crystal & space group & theory & result \\
\hline
Zn$_{2}$CuAl$_{3}$ & P$\bar{3}$m1 & r²SCAN & V/N 15 Å^3/atom \\
Ga$_{3}$AlPBi$_{3}$ & Pmm2 & GGA-PBEsol & θ$_{D}$^el 209.1 K \\